cubic Ti3SiC (Pm-3m); DFT (LDA); density of states within about 0.2 eV of the Fermi level: 0.928 states/eV per atom
Hf2VIn (P4/mmm), -0.5% biaxial strain in the (001) plane; DFT (LDA); reflectance at 589 nm: 55.42 %; refractive index at 589 nm: 4.556; extinction coefficient at 589 nm: 3.164; refractive index at 193 nm: 1.116; extinction coefficient at 193 nm: 2.035
rhombohedral RbAmO2F2 (R-3m); DFT (PBEsol) (remark: doubtful); longest distance from Rb to its first shell of neighbours: 3.055 Å
PtIn2 (I4/mcm), on the lattice of RhIn2; DFT (PBEsol); density of states within about 0.4 eV of the Fermi level: 0.443 states/eV per atom; elastic constant C11: 163.3 GPa; elastic constant C12: 123.9 GPa; elastic constant C13: 121.7 GPa; elastic constant C33: 96.81 GPa; elastic constant C44: 42.12 GPa
orthorhombic MnNi (Cmmm); MEAM (force field); bulk modulus: 162 GPa
monoclinic MnCo4Pd (P2/m); N12; density of states within about 0.2 eV of the Fermi level: 0.969 states/eV per atom; spin polarisation near the Fermi level: -60.27 %; largest spin moment on one atom: 3.288 μB
orthorhombic ordered Al0.6In0.4N (Immm), on the lattice of Sc3In2N5; DFT (r2SCAN); mean distance to the nearest neighbour: 2.183 Å; mean distance from the Al site to its 6 nearest neighbours: 2.251 Å
CoCr2Se4 (C2/m), -1.5% biaxial strain in the (001) plane; hybrid DFT (HSE06); density of states within about 0.2 eV of the Fermi level: 0.193 states/eV per atom; spin polarisation near the Fermi level: 94.04 %; largest spin moment on one atom: 3.112 μB
cubic Ag2CuSn (Fm-3m), at 4 GPa; DFT (LDA); calculated band gap: 0.00 eV
rhombohedral calcium tin oxide (R-3), +2.25% shear strain between [0001] and [1-100]; hybrid DFT (HSE06); mean distance to the nearest neighbour: 2.097 Å; shortest distance from Ca to its first shell of neighbours: 2.280 Å; longest distance from Ca to its first shell of neighbours: 2.508 Å
triclinic C12H8Br2AuN4 (P-1), at 2.5 GPa; r2SCAN+D3(BJ); lattice constant a: 6.680 Å; lattice constant b: 7.065 Å; lattice constant c: 7.723 Å; density: 3.142 g/cm³; mean distance to the nearest neighbour: 1.284 Å; shortest distance from H to its first shell of neighbours: 1.079 Å
ZrCoNiCu (Pmmm); DFT (LDA); density of states within about 0.2 eV of the Fermi level: 0.240 states/eV per atom; mean Fermi velocity: 3.287 10⁵ m/s